DFT results

According to rev-vdW-DF2//r2SCAN+rVV10, the reaction HfH* + F* + SiH4(g) → HfH2* + SiH3F(g) at a top Hf atom (originally bonded to 6 F; already out on the surface, 6.3 Å from its lattice site) on fluorinated m-HfO2(-111) with 18.3 F/nm² (in a rebuilt form of the surface, 1.31 nm² cell) (remark: not checked against measurements; includes a rearrangement of the surface; the surface has many rebuilt forms, and lower ones may exist; the surface is metastable, as it has a lower form) has a reaction energy of the ligand's uptake of 0.89 eV.

At the B2GP-PLYP-D3(BJ)//ωB97X-D3(BJ) level, the gas-phase dissociative ionization e⁻ + YH(NMe2)2 → Y(NMe2)2 + H⁺ + 2 e⁻ (remark: not checked against measurements) shows a thermochemical threshold energy at 0 K of 16.54 eV.

According to r2SCAN+rVV10, the reaction Si-H + H2 → Si-H + H2 of one molecule with one Si-H bond in a-SiCN:H with 21 at.% H (modeled as Si46N32C26H28) (at one 1.49 Å bond picked as typical, with the attacked Si bonded to 1 H, 2 N and 1 C, and the leaving H to 1 Si, with the molecule beside it, before it reacts) (remark: the glass is a bond-switching model) has a distance from the attacked Si to the leaving H of 1.49 Å, a distance from the attacked Si to the molecule's attacking H of 4.44 Å, a distance from the molecule's attacking H to the transferred H of 0.75 Å and a distance from the leaving H to the transferred H of 2.98 Å.

At the HSE06 on r2SCAN geometries level, an O atom (bonded to 4 In; 2.44 Å from the defect) at two interstitial H from a split H2 (charge 0; as one H on metal and a hydroxyl; the metals nearest to either H are In at 1.9 Å, In at 2.4 Å, Ga at 2.4 Å, In at 2.5 Å and In at 2.9 Å) in a-InGaO (In:Ga = 3:1) (remark: such values missed their lab check; a learned potential made the glass) shows a quadrupole coupling C_Q of ¹⁷O of 2.61 MHz.

According to ωB97X-D3(BJ), the gas-phase protolysis Ru(C2H5)Cp(CO)2 + PH3 → Ru(PH2)Cp(CO)2 + C2H6 has an activation entropy at 298 K and 1 bar (from separated reactants, singlet path) of -145.8 J/(mol K) and a zero-point contribution to the activation enthalpy (from separated reactants, singlet path) of -3.3 kJ/mol.

According to HSE06 ΔSCF, an O atom (bonded to 3 Si at 1.89 to 1.92 Å; 0.3 Å from the defect's centre; 0.9 Å into the 4H-SiC from the interface at the Si face (0001) of 4H-SiC) at a C vacancy (charge +2; 1.3 Å into the 4H-SiC from the interface at the Si face (0001) of 4H-SiC) in a stack of SiO2/4H-SiC (polar faces) (remark: atoms' shifts narrowly missed their lab check; one small model of the interface; atoms move off their sites; includes this model's interface dipole) has a core-level O 1s binding-energy shift (relative to the mean line inside the amorphous SiO2 without the defect) of 1.66 eV.

At the PW6B95-D3(BJ)//ωB97X-D3(BJ) level, the gas-phase abstraction Sb(N(CH3)2)3 + Cl → Sb(CH3NCH2)(N(CH3)2)2 + HCl shows a reaction enthalpy at 298 K of -60.2 kJ/mol.

At the r2SCAN molecular dynamics level, a recoiling Ga atom in GaSb [F-43m] (bonded to 4 Sb, 144-atom cell at 0 K, kicked along [1 1 0.17], 28° from pointing at a bonded neighbour, on a line that passes 0.5 Å from the Ga atom 4.3 Å ahead, one trajectory after a recoil of 11.9 eV) shows a potential energy over the perfect crystal's (at 57.33 fs) of 3.86 eV, a potential energy over the perfect crystal's (at 89.05 fs) of 6.04 eV, a potential energy over the perfect crystal's (at 132.29 fs) of 8.49 eV, a potential energy over the perfect crystal's (at 199.79 fs) of 9.91 eV, a potential energy over the perfect crystal's (at 289.79 fs) of 7.95 eV and a potential energy over the perfect crystal's (at 439.79 fs) of 6.83 eV.

According to HISS, Pt on Zr's site in monoclinic ZrO2 [P21/c] (net spin 0 μB at charge 0 and 1 μB at charge -1) (remark: one charge is never the lowest (negative U); the host also self-traps holes; such values missed their lab check) has an emission width at 0 K (hole capture at charge -1) of 0.67 eV.

At the HSE06 on r2SCAN geometries level, a Ga atom (bonded to 4 O; 2.38 Å from the defect) at interstitial H (charge +1; as a hydroxyl; nearest metals Ga at 2.4 Å, Zn at 2.5 Å, Zn at 2.5 Å, Zn at 2.7 Å and Zn at 2.7 Å) in amorphous Ga-Zn oxide (Ga:Zn = 1:2) (remark: such values missed their lab check; a learned potential made the glass; includes a lasting rearrangement of the glass) shows a quadrupole coupling C_Q of ⁷¹Ga of 14.6 MHz.

At the HSE06 on r2SCAN geometries level, an O atom (bonded to 1 Ga and 3 Zn; 3.35 Å from the defect) at an O vacancy (charge +2; the missing O was bonded to 1 In and 3 Zn; nearest metals Zn at 2.0 Å, Zn at 2.0 Å, In at 2.4 Å, Zn at 2.5 Å and Zn at 2.9 Å) in amorphous InGaZnO_x (In/Ga/Zn molar ratio 1/3/6) (remark: such values missed their lab check; a learned potential made the glass) shows a quadrupole coupling C_Q of ¹⁷O of 1.33 MHz.

According to transition-state theory on r2SCAN+rVV10, the ligand transfer F* + SnCl2 → Cl* + SnFCl, which hands Cl to a top Si atom (originally bonded to 3 O and 1 F) on F-covered α-cristobalite SiO2(101), 4.9 F per nm² (1.63 nm² cell) (remark: this method missed its lab check on barriers; a lower path may exist) has a log10 of the rate of crossing the barrier in s⁻¹ (from the gas at 1 Torr, per free site, 150 °C) of -8.1, a log10 of the rate of crossing the barrier in s⁻¹ (from the gas at 1 Torr, per free site, 250 °C) of -6.4, a log10 of the rate of crossing the barrier in s⁻¹ (from the gas at 1 Torr, per free site, 350 °C) of -5.2, a log10 of the rate constant of crossing the barrier in s⁻¹ (from the adsorbed state, 150 °C) of -2.5, a log10 of the rate constant of crossing the barrier in s⁻¹ (from the adsorbed state, 250 °C) of 0.3 and a log10 of the rate constant of crossing the barrier in s⁻¹ (from the adsorbed state, 350 °C) of 2.2.

At the RPBE//rev-vdW-DF2 level, the formation of Ti(NH2)* and CH3CH(CH3)OH* from Ti(CH3CH(CH3)OH)(NH2)* on TiN(100) terminated by both N and Ti atoms (remark: this method puts whole depositions too far uphill) shows a reaction energy (each species adsorbed separately) of 0.37 eV.

At the r2SCAN level, a nearest-neighbor Zn_Ga–Zn_Ga pair in β-Ga2O3 [C2/m] (in its lowest form at each charge) (remark: the supercell may bias an open shell's anisotropy; not checked against measurements) shows a slope of the formation energy with tensile biaxial strain in the (001) plane (charge -1, Fermi level at the valence band top) of -106 meV/% and a slope of the formation energy with tensile strain under uniaxial stress along [100] (charge -1, Fermi level at the valence band top) of -51 meV/%.

At the DD-r2SCAN level, a nearest-neighbor N_O–Mg_Zn pair in InGaZnO4 [P2/m] (with its cations ordered, on the O site with 2 Ga + 2 Zn neighbours at a mean 1.99 Å, net spin 1 μB at charge +2 and 0 μB at charge +1, in a metastable form at charge +1) (remark: one charge is never the lowest (negative U); the pair isn't bound at some charges) shows a mass-weighted displacement ΔQ between the charge states (+2/+1) of 2.71 amu^½ Å and a largest displacement of an atom between the charge states (+2/+1) of 0.18 Å.

At the PBEsol on HSE06 geometries level, Mn on Mg's site in MgO [Fm-3m] (charge 0, spin 5/2, about Oh symmetry, nucleus: Mn with 6 O at 2.16 Å, part of the defect and with the most spin) (remark: not checked against measurements) shows a quadrupole coupling eQVzz/h of ⁵⁵Mn of 0.00 MHz.